| Compound | Space group | System | observed | Theory | Result |
|---|---|---|---|---|---|
| CoPd3 | P4/mmm, tetragonal | at 8 GPa | - | DFT-PBEsol | crystallographic density Dx 11.94 g/cm3; average distance from each atom to its closest neighbor 2.578 Å; shortest bond length from Pd to its first coordination sphere 2.552 Å; maximum distance from Pd to its first-shell neighbors 3.756 Å; relative volume variation -4.943 % |
| ordered SnS0.8Se0.2 | C2/m, monoclinic | - | - | DFT-PBE | crystallographic density Dx 5.203 g/cm3; average distance from each atom to its closest neighbor 2.911 Å; unit-cell edge length a 13.80 Å; b-axis length 4.167 Å; c lattice constant 10.21 Å; β angle of the conventional unit cell 119.5 deg |
| body-centered cubic Mo | - | - | density = 10.22 g/cm³ (bcc, 293 K), a = 3.147 Å (powder, 298 K, X-ray diffraction) | DFT-PBEsol | crystallographic density Dx 10.42 g/cm3; average distance from each atom to its closest neighbor 2.708 Å; unit-cell edge length a 3.127 Å; mean distance d_avg of the 8 nearest atoms from the Mo site 2.708 Å |
| GaBNAs | P-6m2 | - | - | PBE+D3(BJ) | crystallographic density Dx 4.462 g/cm3; average distance from each atom to its closest neighbor 1.898 Å; unit-cell edge length a 3.288 Å; c lattice constant 6.736 Å; mean distance d_avg of the 3 nearest atoms from the Ga site 1.898 Å |
| MgNb3 | Pm-3m, cubic | - | - | DFT-PBEsol | crystallographic density Dx 7.068 g/cm3; average distance from each atom to its closest neighbor 2.931 Å; unit-cell edge length a 4.144 Å; shortest Nb–X distance (X any atom) 2.931 Å |
| Mg2ZnSe2Te | Immm, orthorhombic | - | - | DFT-PBEsol | crystallographic density Dx 5.184 g/cm3; average distance from each atom to its closest neighbor 2.716 Å; unit-cell edge length a 3.945 Å; b-axis length 5.466 Å; c lattice constant 11.87 Å; mean distance d_avg of the 6 nearest atoms from the Mg site 2.795 Å |
| RbInH2O2 | Amm2 | - | - | rev-vdW-DF2 | crystallographic density Dx 3.941 g/cm3; average distance from each atom to its closest neighbor 1.457 Å; unit-cell edge length a 4.101 Å; b-axis length 4.104 Å; c lattice constant 11.73 Å; average distance from the Rb site to its first coordination shell 2.590 Å |
| LaCuAl3 | I4mm | - | - | DFT-PBE | crystallographic density Dx 4.753 g/cm3; average distance from each atom to its closest neighbor 2.610 Å; unit-cell edge length a 4.294 Å; c lattice constant 10.74 Å; mean distance d_avg of the 5 nearest atoms from the Cu site 2.477 Å |
| Ga2Al2N3As | R3m, rhombohedral | - | - | DFT-PBE | crystallographic density Dx 4.772 g/cm3; average distance from each atom to its closest neighbor 2.013 Å; unit-cell edge length a 3.285 Å; c lattice constant 34.67 Å; mean distance d_avg of the 4 nearest atoms from the N site 1.978 Å |
| ordered Al0.5Ga0.5P | R3m, rhombohedral | - | - | DFT-PBE | crystallographic density Dx 3.156 g/cm3; average distance from each atom to its closest neighbor 2.383 Å; unit-cell edge length a 3.894 Å; c lattice constant 19.07 Å; mean distance d_avg of the 4 nearest atoms from the P site 2.384 Å |
| HgY | Pm-3m, cubic | - | a = 3.677 Å (CsCl type) | DFT-PBEsol | crystallographic density Dx 9.755 g/cm3; average distance from each atom to its closest neighbor 3.175 Å; unit-cell edge length a 3.666 Å; mean distance d_avg of the 8 nearest atoms from the Hg site 3.175 Å |
| VNb2N3 | C2/m, monoclinic | - | - | DFT-r2SCAN | crystallographic density Dx 7.609 g/cm3; average distance from each atom to its closest neighbor 2.091 Å; unit-cell edge length a 13.21 Å; b-axis length 3.052 Å; c lattice constant 6.181 Å; β angle of the conventional unit cell 102.5 deg |